amorphous InGaZnO4 of low density (5.53 g/cm³), O atom (bonded to 1 In, 1 Ga and 1 Zn; 3.02 Å from the defect) at interstitial H (charge -1; as a hydroxyl; nearest metals Ga at 2.3 Å, Zn at 2.4 Å, Zn at 2.7 Å, Ga at 2.8 Å and In at 2.9 Å) by LAK on r2SCAN geometries (remark: such values missed their lab check; a learned potential made the glass; metals trap two of the electrons, and in HSE06 such forms are almost never as stable as charge +1) => NQCC C_Q for ¹⁷O -5.36 MHz